MgInAlO₄ in R3m, #160, +3% [0001] uniaxial strain, lateral dimensions fixed / MS0 / E_strained − E_unstrained: 8.124 meV per atom / applied uniaxial stress (σ > 0 for tension): 7.943 GPa
Y₂LuAlO₆ in R3̄, #148, +2% equibiaxial strain in (101̄0), other strain components zero / DFT (r2SCAN) / E_strained − E_unstrained: 9.837 meV per atom / mean biaxial stress (tension positive): 6.232 GPa
Cs₄TlI₄Cl in I4, #79, uniaxial [100] strain of -0.8% / DFT-PBEsol / E_strained − E_unstrained: 0.166 meV per atom / applied uniaxial stress (σ > 0 for tension): -0.131 GPa
InGa₃As₂Sb₂ in R3m, #160, (112̄0) plane strained biaxially by +1.5% / PET-OMat-S (machine-learned potential) / E_strained − E_unstrained: 3.652 meV per atom / mean biaxial stress (tension positive): 1.355 GPa
Cs₃Ag₂Cl₂Br₃ in I4/mmm, #139, uniaxial [110] strain of -2% / DFT (r2SCAN) / E_strained − E_unstrained: 1.664 meV per atom / applied uniaxial stress (σ > 0 for tension): -0.732 GPa
beta-PdCu, (111) plane strained biaxially by -1% / PET-OMAD-S (machine-learned potential) / E_strained − E_unstrained: 2.842 meV per atom / mean biaxial stress (tension positive): -3.568 GPa
3R-WSe₂, (0001) plane strained biaxially by +0.5% / rev-vdW-DF2 / E_strained − E_unstrained: 0.528 meV per atom / mean biaxial stress (tension positive): 1.093 GPa
Cd₂HfO₄ in C2/m, #12, (001) plane strained biaxially by +2.25% / DFT-PBEsol / E_strained − E_unstrained: 5.284 meV per atom / mean biaxial stress (tension positive): 2.643 GPa
LaFClI in R3m, #160, (0001) plane strained biaxially by -1.5% / rVV10 / E_strained − E_unstrained: 4.944 meV per atom / mean biaxial stress (tension positive): -1.953 GPa
Hf₂S in P6₃/mmc, #194, +2.4% [112̄0] uniaxial strain, lateral dimensions fixed / DFT (r2SCAN) (remark: doubtful) / E_strained − E_unstrained: 7.056 meV per atom
GdCuOSe in P4/nmm, +2.25% uniaxial strain along [100] / MACE-MPA-0 (machine-learned potential) / E_strained − E_unstrained: 3.300 meV per atom / applied uniaxial stress (σ > 0 for tension): 2.709 GPa
InAlP₂ in P4̄m2, #115, (100) plane strained biaxially by -1.5% / DFT (r2SCAN) / E_strained − E_unstrained: 5.171 meV per atom / mean biaxial stress (tension positive): -2.421 GPa
NaBaSF in P4/nmm, +1.2% uniaxial strain along [001] / PBEsol+D3(BJ) / E_strained − E_unstrained: 0.433 meV per atom / applied uniaxial stress (σ > 0 for tension): 0.543 GPa
HgZn₂SeTe₂ in Imm2, #44, uniaxial [010] strain of -0.5% / BEEF-vdW / E_strained − E_unstrained: 0.122 meV per atom / applied uniaxial stress (σ > 0 for tension): -0.248 GPa
scheelite-type YVO₄ in I4₁/a, #88, uniaxial [001] strain of -2% / PET-OMat-S (machine-learned potential) / E_strained − E_unstrained: 2.250 meV per atom / applied uniaxial stress (σ > 0 for tension): -3.004 GPa
monoclinic Cu2SiS3 in Cc, +1.2% uniaxial strain along [001] / DFT (r2SCAN) / E_strained − E_unstrained: 0.841 meV per atom / applied uniaxial stress (σ > 0 for tension): 1.293 GPa
beta-BeO, uniaxial [110] strain of -2% / MS0 / E_strained − E_unstrained: 3.454 meV per atom / applied uniaxial stress (σ > 0 for tension): -7.376 GPa
MgCN2 in R-3m, +0.75% biaxial strain in the (0001) plane / SevenNet-0 (machine-learned potential) / E_strained − E_unstrained: 0.498 meV per atom / mean biaxial stress (tension positive): 0.947 GPa
BaCu₂O₂ in I4₁/amd, #141, shear strain of +3% between the [100] and [001] directions / DFT-PBEsol / E_strained − E_unstrained: 0.767 meV per atom / shearing stress (τ): 0.512 GPa
BaPtInSn₂ in Imm2, #44, (001) plane strained biaxially by -0.8% / PET-OMAD-S (machine-learned potential) / E_strained − E_unstrained: 0.761 meV per atom / mean biaxial stress (tension positive): -0.572 GPa
Hg₄CdSeTe₄ in R3m, #160, shear strain of +1.2% between the [112̄0] and [0001] directions / r²SCAN+rVV10 / E_strained − E_unstrained: 0.162 meV per atom / shearing stress (τ): 0.130 GPa
LaLuV₂O₈ in I4̄m2, #119, (001) plane strained biaxially by +0.5% / DFT-PBEsol / E_strained − E_unstrained: 0.474 meV per atom / mean biaxial stress (tension positive): 1.089 GPa
CsK3H4 in I4/mmm, +2.4% biaxial strain in the (001) plane / DFT-PBEsol / E_strained − E_unstrained: 2.593 meV per atom / mean biaxial stress (tension positive): 0.663 GPa
AgAlSnS₄ in I4̄, #82, (001) plane strained biaxially by +1.6% / DFT (LDA) / E_strained − E_unstrained: 1.119 meV per atom / mean biaxial stress (tension positive): 0.528 GPa